At the ωB97X-D3(BJ) level, gaseous SnH(OH)3⁻ (doublet, anion of: hydridotrihydroxotin) shows a largest angle subtended at Sn by two O atoms of 107 °. At the ωB97X-D3(BJ) level, gaseous SnH(OMe)3⁻ (doublet, anion of: hydridotrimethoxotin) shows a largest angle subtended at Sn by two O atoms of 171 °.